First-principles data

According to GGA-PBEsol, the monoclinic Ca2Au2Al(1 0 0) surface (space group C2/c) (t_film = 9.8 Å) has an electronic density of states near the Fermi level (within about 0.2 eV) of 0.527 states/eV per atom.
At the r²SCAN level, orthorhombic PtAu (space group Cmmm) shows an electronic density of states near the Fermi level (within about 0.2 eV) of 0.532 states/eV per atom and a mean Fermi velocity ⟨vF⟩ of 7.399 10⁵ m/s.
According to SCAN+rVV10, the monoclinic Sc6Te2Se(0 1 0) surface (space group C2/m) (t_film = 7.6 Å) has an electronic density of states near the Fermi level (within about 0.2 eV) of 1.021 states/eV per atom.
According to HSE, IrCo4Al5 (space group P4/mmm) has an electronic density of states near the Fermi level (within about 0.2 eV) of 0.231 states/eV per atom.